Computed values

With r²SCAN-D4//ωB97X-D3(BJ), we obtain for gaseous GaMe(AsH3) (name: (arsine)(methyl)gallium) (remark: not checked against measurements; more diffuse functions might bind the anion more; the ion is at best metastable) an adiabatic EA of 0.29 eV and a vertical detachment energy (VDE) of the anion of 0.37 eV.

Calculations on an As atom (bonded to 4 Ga at 2.44 to 2.63 Å; 2.8 Å into the GaAs from the interface) in a stack of HfO2 film on the GaAs(110) substrate with HSE06 ΔSCF (remark: atoms' shifts narrowly missed their lab check; one small model of the interface) yield an As 3d CLS vs. mean BE inside GaAs of 0.01 eV.

With r²SCAN, we obtain for the (N_O–N_O) defect complex in beta-gallium(III) oxide (charge state +2, at the O site coordinated by 3 Ga at 1.84–1.94 Å) an avg. Bader charge (2 Ga sites, 2.3 Å from defect center) of 1.84 e, an avg. Bader charge (2 Ga sites, 2.5 Å from defect center) of 1.95 e, an avg. Bader charge (4 O sites, 2.7 Å from defect center) of -1.29 e, an avg. Bader charge (2 Ga sites, 3.1 Å from defect center) of 1.91 e, an avg. Bader charge (2 O sites, 3.2 Å from defect center) of -1.28 e and an avg. Bader charge (2 Ga sites, 3.5 Å from defect center) of 1.95 e.

With r²SCAN+rVV10//rev-vdW-DF2, we obtain for CHCC* dissociation to CCC* + H* at the (111) surface of nickel (remark: not checked against measurements) a reaction energy at infinite separation of the adsorbed species of 0.37 eV.